Computed values

Crystal  Space group  System  Theory  Remark  CBM depth below vacuum [eV]
Cs2 S4 Sr1 Zn2  C2/m  (010) slab, 8.1 Å slab  r2SCAN meta-GGA  -  2.10
Ga2SeS  Pmn21  sheet, 1 layer  sX-LDA  -  3.94
B1 C3 K2 N3  Fdd2  (010) slab, 13.3 Å slab  HSE06 hybrid DFT  -  0.95
TiNiGe half-Heusler  -  (110) slab, 7.9 Å slab  HSE06 hybrid DFT  -  3.87
stannite copper cadmium germanium selenide  I4̄2m  (100) slab, 8.6 Å slab  DFT (PBEsol)  -  4.76
Al1 Ge1 Te3  -  2D form  r²SCAN+D3(BJ)  -  3.93
H2 I1 La1  P3̄m1  2D form, 1 ML  PBEsol+D3  -  3.71
Mg3S2Se  Immm  (010) surface, 7.9 Å film  DFT (PBEsol)  -  3.08
calcium magnesium tungstate  P2₁/c  (010) slab, 11.1 Å slab  HISS+SOC  -  2.79
Br2 Cd1 F1 Tl1  P2₁/m  2D form, 1 ML  DFT-LDA  -  3.19
In5NP3As  Cm  (010) surface, 8.1 Å film  r²SCAN+D3(BJ)  -  4.14
O3 Os1 Sr1  C2/m  (001) slab, 4.1 Å slab  r2SCAN meta-GGA  -  3.69
1T-vanadium(II) bromide  -  2D form, 1 ML  r²SCAN+D3(BJ)  not the ground state  2.97
Ba1 F1 S1  C2/m  (100) slab, 5.9 Å slab  HSE06 hybrid DFT  -  1.12
Ag2 Ge1 K2 S4  Fddd  (001) slab, 15.5 Å slab  HSE06 hybrid DFT  -  2.47
ordered Hf₀.₆Zr₀.₄S₀.₄Se₁.₆  Cm  2D form, 2-layer  TM  -  5.08